ωB97M-V//ωB97X-D3(BJ) gives the gas-phase dissociation BClBr2⁺ → BBr2⁺ + Cl (remark: not checked against measurements) an energy of dissociation at 0 K of 1.71 eV.